Calculated properties

1. B2 WMo, Mo$_{\mathrm{W}}$ (q = 0), 32-atom cell, Mo-rich: DFT-PBEsol defect formation energy 0.01 eV
2. MgZn$_7$S$_7$Te in P1: DFT (r2SCAN) lattice constant a 3.903 Å, lattice constant b 7.487 Å, lattice constant c 12.10 Å
3. Ti$_2$Rh$_3$ intermetallic in I4/mmm, (001)-oriented surface, 22.4 Å film: DFT (r2SCAN) mean distance to the nearest neighbour 2.552 Å, distance between the film's outermost nuclei 20.71 Å, shortest distance between two atoms 2.501 Å
4. LaNbPO in P4/nmm, (100) surface, 6.0 Å film: SevenNet-l3i5 (machine-learned potential) surface energy 1.13 J/m²
5. 1T-PtS$_2$ in P$\bar{3}$m1: HSE06+D3(BJ) computed band gap 1.13 eV [observed: band gap = 0.95 eV (layer-type structure)]
6. Y$_5$AgZn$_2$ intermetallic in Fmmm, Lu$_{\mathrm{Y}}$ (15-fold site), 1 in 20: PET-MAD-S 1.6 (machine-learned potential) substitution energy 0.12 eV
7. AlS (aluminum sulfide) in C2/m: rev-vdW-DF2 mean electron mass 1.02 electron masses
8. Pd3In in Pm-3m, Ru substituting for In, 1 in 8: DFT (r2SCAN) density of states within about 0.4 eV of the Fermi level 0.682 states/eV per atom, spin polarisation near the Fermi level 2.56 %, largest spin moment on one atom 2.052 μB
9. Mg4SnGeO8 in F-43m: SCAN0 volume 10.4 Å³ per atom
10. WMoC$_2$ (tungsten molybdenum carbide) in Imm2: DFT (r2SCAN) density of states within about 0.2 eV of the Fermi level 0.168 states/eV per atom
11. Ag2CuSnSe4 in I-42m, (100) surface, 11.4 Å film: hybrid DFT (HSE06) (remark: doubtful: it includes the strain energy of another functional's geometry) surface energy 0.45 J/m²
12. RbK2Ag3Sb2 in R-3m: hybrid DFT (HSE06) computed widest gap near the Fermi level 1.747 eV, computed gap between filled and empty levels 1.747 eV
13. BaNi4Au8 in I4/mmm, neutral Ni interstitial, 26-atom cell, from the pure elements: SCAN+rVV10 (remark: doubtful: it includes the strain energy of another functional's geometry) defect formation energy 2.08 eV
14. SnTe$_2$ (tin telluride) in R$\bar{3}$m, ultrathin sheet, 1 layer: HSE06+D3(BJ) (remark: doubtful: it includes the strain energy of another functional's geometry) energy of formation -0.02 eV per atom
15. Na$_2$PbMnCl$_6$ (sodium lead manganese chloride) in R3, Au$_{\mathrm{Mn}}$, 1 in 4: DFT (r2SCAN) (remark: doubtful) lattice constant c 18.74 Å
16. Pt$_2$S$_2$SeTe in P3m1, Cl$_{\mathrm{Te}}$ (site 2 of 2), 1 in 6: r2SCAN+rVV10 density of states within about 0.4 eV of the Fermi level 0.249 states/eV per atom
17. LiBiF$_4$ (lithium bismuth fluoride) in I4$_1$/a, (001)-oriented surface, 5.6 Å film: DFT (r2SCAN) ionization potential 7.95 eV
18. HfTi$_4$MoN$_6$ (hafnium titanium molybdenum nitride) in C2/m, V$_{\mathrm{N}}$ (q = 0) (next to 2 Hf and 4 Ti), 36-atom cell, from the pure elements: DFT-PBEsol defect formation energy 2.92 eV
19. Sc$_4$AuZnGa$_2$ intermetallic in R$\bar{3}$m, Cu$_{\mathrm{Zn}}$, 1 in 4: DFT-PBEsol substitution energy 0.25 eV
20. BaSrSn2Zn2Sb4 in Cm: DFT-PBEsol energy of formation -0.43 eV per atom
21. InSbSe$_3$(100) surface in Pnma, 5.0 Å film: HLE17 electron affinity 5.82 eV
22. Co2Pd2Ni5, (100) film, about 10 Å thick (on the ordered crystal's own axes): hybrid DFT (HSE06) (remark: doubtful) work function 4.17 eV
23. PdAl$_4$Si (palladium aluminum silicide) in R$\bar{3}$m, (11$\bar{2}$0)-oriented surface, 4.2 Å film: DFT (r2SCAN) work function 4.53 eV
24. SrPdSb (strontium palladium antimonide) in I4$_1$md, La$_{\mathrm{Sr}}$, 1 in 10: r2SCAN+D3(BJ) substitution energy -0.70 eV